Task: estimate the ωB97X-D3(BJ) result for gaseous InCl2(dmae) (name: dichloro(2-dimethylaminoethoxo)indium).
Answer: r(In-Cl) (center to ligand) 2.321 Å, internuclear separation R(In–O) 2.007 Å, internuclear separation R(In–N) 2.266 Å, ∠Cl–In–Cl 116 degrees, smallest Cl–In–N valence angle 105 degrees and largest ∠Cl–In–N 106 degrees

Task: estimate the ωB97X-D3(BJ) result for the reactant complex of the gas-phase ligand exchange InCl3 + SiH3N(CH3)2 → In(N(CH3)2)Cl2 + SiH3Cl (singlet).
Answer: In-Cl internuclear distance for the bond broken in going from reactants to products 2.32 Å, MBO(In–Cl) for the bond broken during the reaction 0.97, Si-N internuclear distance for the bond broken in going from reactants to products 1.79 Å, MBO(Si–N) for the bond broken during the reaction 0.89, r(In–N) for the bond made in the reaction 2.25 Å and In–N Mayer BO (bond made in the reaction) 0.38

Q: What does ωB97X-D3(BJ) give for the transition state of the gas-phase abstraction InCl3 + H → InCl2 + HCl (doublet path)?
A: The In-Cl distance (breaking bond) is 2.60 Å, the MBO of the breaking In–Cl bond is 0.53, the distance between the H and Cl atoms of the bond being made is 1.67 Å and the Mayer's bond order for the nascent hydrogen-chlorine bond is 0.43.

Task: estimate the ωB97X-D3(BJ) result for gaseous InCl2I (name: dichloroiodoindium).
Answer: r(In-Cl) (center to ligand) 2.292 Å, internuclear separation R(In–I) 2.578 Å, ∠Cl–In–Cl 116 degrees and θ(Cl–In–I) 122 degrees

Q: What does PBE0-D3(BJ) give for gaseous InCl3(NH2Me)?
A: The R(In-Cl), central atom-ligand is 2.330 Å, the R(In-N), central atom-ligand is 2.272 Å, the intrinsic atomic orbital (IAO) charge of the central In atom is 0.97 e and the q_Bader(In), central atom is 1.66 e.

Task: estimate the PBE0-D3(BJ) result for gaseous InCl2(NHiPr).
Answer: R(In-Cl), central atom-ligand 2.313 Å, R(In-N), central atom-ligand 2.005 Å, intrinsic atomic orbital (IAO) charge of the central In atom 1.01 e and q_Bader(In), central atom 1.60 e

Task: estimate the PBE0-D3(BJ) result for gaseous [InCl2(SMe)]2.
Answer: R(In-Cl), central atom-ligand 2.324 Å, R(In-S), central atom-ligand 2.540 Å, intrinsic atomic orbital (IAO) charge of the central In atom 0.81 e, q_Bader(In), central atom 1.52 e and separation of the two central atoms 3.464 Å